Calculated properties

CCSD(T)//PBE0-D3(BJ) gives the gas-phase reaction Ta(NtBu)H3 → Ta(NtBu)H2 + H (remark: not checked against measurements) a BDE at 298 K of 338.0 kJ/mol.
CCSD(T)//PBE0-D3(BJ) predicts that the gas-phase reaction ZnH(tBu) → ZnH + tBu (remark: the same calculation in ωB97M-V missed its lab check) has a BDE at 298 K of 272.7 kJ/mol.